Calculations on a complex of an O self-interstitial and an O self-interstitial (O_i–O_i) in quartz (silica) (P3221, No. 154) (charge 0, spin 1, about C1 symmetry, nucleus: O with 2 Si at 1.61 to 1.62 Å, 3.2 Å from the atom with the most spin) with r²SCAN on HSE06 geometries yield a ¹⁷O quadrupolar coupling constant CQ of -5.34 MHz and an atomic spin population (Voronoi partitioning) of 0.009 electrons.
With ωB97M-V//PBE0-D3(BJ), we obtain for the gas-phase reaction Ta(NtBu)(NEtMe)3 + SiH4 → Ta(NtBu)H(NEtMe)2 + SiH3(NEtMe) (remark: not checked against measurements; the saddle lies below the separated products) a ΔH‡ (298 K), one step, relative to separated reactants of 41.4 kJ mol⁻¹, a single-step activation free energy from separated reactants at 298 K and 1 bar of 94 kJ mol⁻¹, a single-step activation free energy from separated reactants at 500 K and 1 bar of 130 kJ mol⁻¹ and a single-step activation free energy from separated reactants at 700 K and 1 bar of 165 kJ mol⁻¹.
With ωB97M-V/SMD//B3LYP-D4 with 12 explicit outer waters, we obtain for the BiF5²⁻ ion in water solution (square pyramidal, singlet) a total intrinsic atomic orbital (IAO) charge on the outer waters of -0.58 e.
With optB88-vdW//r²SCAN+rVV10, we obtain for the reaction [C4H10O3P]* + HfCp(NMe2)3 → NMe2* + [C4H10O3P]Hf(C5H5)(NMe2)2* (HfCp(NMe2)3 = (cyclopentadienyl)tris(dimethylamido)hafnium) at a full inhibitor layer of butylphosphonic acid (bound by BuPO3H2 → PC4H10O3* + ½ H2; 5.4 per nm²) on bare (111) face of copper (in-plane cell area 1.48 nm²) (remark: not checked against measurements; a product has no bond to the surface, and might desorb; a surface atom is drawn up, over an unknown barrier) a reaction energy to the adsorbed products, relative to the separated reactants of -0.18 eV.
Calculations on Si on Hf's site next to Zr on Hf's site in monoclinic HfO2 (P21/c) (charge 0, C1 symmetry, local vibrational mode: the 2nd highest of 2, mainly a stretch of O-Si) with HSE06 at r²SCAN's lattice (remark: its lab check passed, but had no case like this; the structure may be metastable in r2SCAN; may lie within the host's longitudinal optical band) yield a mode frequency (harmonic) of 870 1/cm.
Calculations on gaseous Ni(dmae)2 (dmae: 2-dimethylaminoethoxo) with ωB97M-V//PBE0-D3(BJ) (remark: a ground state's spin is unsure) yield a relative energy of the triplet state (singlet = 0) of 15.0 kJ mol⁻¹.
With r²SCAN+rVV10 on r²SCAN geometries, we obtain for sp²-bonded amorphous BN with a single Zn interstitial (most stable site in each amorphous cell, cell-averaged) (remark: not checked against measurements; the glass is a bond-switching model) an E(2+/0) - E_VBM of 0.40 eV.
Calculations on P on the As site (PAs) in zinc-blende aluminum arsenide (neutral charge state, defect density 1×10²⁰ cm⁻³) with r²SCAN + T-matrix and Boltzmann transport (remark: this method missed its lab check) yield a ⟨τph-def⁻¹⟩ at 0.5 THz of 0.0055 ns⁻¹, a ⟨τph-def⁻¹⟩ at 1 THz of 0.093 ns⁻¹, a ⟨τph-def⁻¹⟩ at 1.5 THz of 0.52 ns⁻¹, a ⟨τph-def⁻¹⟩ at 2 THz of 2.0 ns⁻¹, a ⟨τph-def⁻¹⟩ at 3 THz of 17 ns⁻¹ and a ⟨τph-def⁻¹⟩ at 4 THz of 49 ns⁻¹.
Calculations on a cluster of 2 Zn atoms on a WSe2 monolayer (adsorbed without reacting with the surface) with rev-vdW-DF2 (remark: the same calculation in r2SCAN+rVV10 missed its lab check) yield an energy of the heaped or upright form less the flat-lying form of 0.17 eV.
With HSE06, we obtain for interstitial H (H_i) in B-niobium pentoxide (C2/c, No. 15) (remark: a lower state may be missing; the host's gap is unsure; not checked against measurements) an E(+/0) - E_VBM of 3.66 eV and an E_CBM - E(+/0) of 0.52 eV.
Calculations on wurtzite AlN with In on 33.3% of the cation sites ((0001) film at -2% biaxial strain, one quasi-random Al32In16N48 cell) with PBEsol (remark: not checked against measurements) yield a unit-cell dimension a of 3.181 Å and a cell length c of 5.302 Å.
With PBE0-D3(BJ) on r²SCAN+rVV10 geometries, we obtain for the reaction Si-O + HF → Si-F + H-O of one molecule with one Si-O bond in organosilicate glass (SiCOH) with CH3/Si = 1 (Si22C22O33H66 model) (representative scissile bond of 1.63 Å, attacked Si center bearing 3 O and 1 C, departing O 2-fold coordinated by Si with a bond angle of 148°) (remark: the glass is a bond-switching model; a higher saddle may lie on the way) a computed zone-centre energy gap of the cell at the reaction's saddle point of 7.69 eV.
With r²SCAN-D4//ωB97X-D3(BJ), we obtain for the electron-induced dipolar dissociation of gaseous Nb(NH2)3 into Nb(NH2)2⁺ and NH2⁻ (remark: not checked against measurements) a thermochemical threshold at 0 K of 9.50 eV.
With HISS + transition-state theory with r²SCAN prefactors, we obtain for vacant O site in amorphous In–Ga–Zn oxide (In:Ga:Zn = 3:1:2) (number of atoms: 168, sample index: 5) (remark: a learned potential made the glass; not checked against measurements; the highest saddle's energy is only estimated) a log10 D_eff [cm²/s] (T = 100 °C, EF = CBM, trapping at q = 0) of -18.3, a log10 D_eff [cm²/s] (T = 200 °C, EF = CBM, trapping at q = 0) of -14.7, a log10 D_eff [cm²/s] (T = 300 °C, EF = CBM, trapping at q = 0) of -12.4 and a log10 D_eff [cm²/s] (T = 400 °C, EF = CBM, trapping at q = 0) of -10.7.
With r²SCAN+rVV10 on r²SCAN geometries, we obtain for an additional cobalt atom in the amorphous Si3N4 matrix (charge state q = -1, electron chemical potential at midgap, average over the cells' most stable sites) (remark: not checked against measurements; a learned potential made the glass; the guest binds to a flaw of the glass in some cells) an E_sol (ref. bulk Co) of 1.57 eV and a solution energy with a gas-phase Co atom as reference of -3.33 eV.
With rev-vdW-DF2, we obtain for PO adsorbed on the Si-terminated C54 TiSi2(111) surface (remark: this method missed its lab check) a formation energy referenced to gas-phase H2O, PH3 and H2 of -0.98 eV.